Calculated properties

[HSE06 on r2SCAN+rVV10 geometries] antipolar orthorhombic (Pbca) HfO2 with Y on 6.25% of the cation sites, compensating vacancies on 1.56% of the O sites and uncompensated vacancies on 3.12% of the O sites, stress-free, one quasi-random Hf30Y2O61 cell (remark: not checked against measurements; an electronic state is unsure): relative energy (polar Pca2_1 phase = 0) = -0.5 meV per formula unit
[r2SCAN on HSE06 geometries] α-quartz silica, Nb substituting for Si (NbSi), charge -1, spin 1, about C2 symmetry, nucleus: Si with 4 O at 1.58 to 1.63 Å, 3.2 Å from the atom with the most spin, mean of 2 alike: spin density integrated over the atom's Voronoi cell = 0.008 electrons
[B2GP-PLYP-D3(BJ)//ωB97X-D3(BJ)] gaseous Mo(CF3)F5, name: pentafluoro(trifluoromethyl)molybdenum (remark: not checked against measurements): vertical IP = 12.01 eV, IP_ad (cation rearranges during geometry optimization) = 8.38 eV, vertical first electron affinity = 3.39 eV, EA_adiab = 4.24 eV, VDE (anion) = 4.88 eV
[B2GP-PLYP-D3(BJ)//ωB97X-D3(BJ)] electron-induced loss of a singly charged hydrogen cation from gas-phase C₂HCl₃ leaving neutral CCl₂CCl and 2 free electrons, parent molecule: trichloroethylene (remark: this method's mean absolute error is over its lab check's limit): 0 K thermochemical threshold energy = 18.24 eV
[r2SCAN] tetragonal Ni₁₂P₅, crystal structure from r2SCAN: a-axis ρ₀λ figure of merit in the constant-mean-free-path approximation = 18.7 ×10⁻¹⁶ Ω m², ρ₀λ product along c (constant mean free path approximation) = 11.2 ×10⁻¹⁶ Ω m², ρλ product (constant mean free path, from the direction-averaged conductivity) = 15.3 ×10⁻¹⁶ Ω m²
[optB88-vdW//r2SCAN+rVV10] pristine Mo(110), reaction AlEt3 → C6H14Al* + H* (by C-H scission; AlEt3 = triethylaluminium), lateral cell area: 1.12 nm² (remark: r2SCAN+rVV10 missed its lab check on barriers; a lower path may exist): energy barrier with respect to the adsorbed state = 0.46 eV, transition-state energy relative to the separated reactants = -1.73 eV
[transition-state theory with Eckart tunneling on r2SCAN-D4//ωB97X-D3(BJ)] gas-phase reaction MoOCl4 + Si(NH2)(OSiH3)3 → MoO(NHSi(OSiH3)3)Cl3 + HCl, second reactant: a molecular model of an amino group on oxide; surface modeled: silicon oxynitride (remark: not checked against measurements): log₁₀ of the rate coefficient in cm³ molecule⁻¹ s⁻¹ at 100 °C in the high-pressure limit = -19.7, log₁₀ of the rate coefficient in cm³ molecule⁻¹ s⁻¹ at 200 °C in the high-pressure limit = -19.1, log₁₀ of the rate coefficient in cm³ molecule⁻¹ s⁻¹ at 300 °C in the high-pressure limit = -18.8, log₁₀ of the rate coefficient in cm³ molecule⁻¹ s⁻¹ at 400 °C in the high-pressure limit = -18.5
[RPBE on rescaled r2SCAN geometries] cubic cobalt aluminide (CoAl) in Pm3̄m, interstitial S atom (Sᵢ), ground-state configuration, S adjacent to 4 Co and 2 Al, for H₂S reacting to give dissolved S and free H₂ (remark: not checked against measurements; run without spin, though r2SCAN would give the crystal moments; the small cell strains the interstitial, raising its energy): E_sol (no ZPE) = 5.44 eV, solution energy E_sol with r²SCAN ZPE = 5.39 eV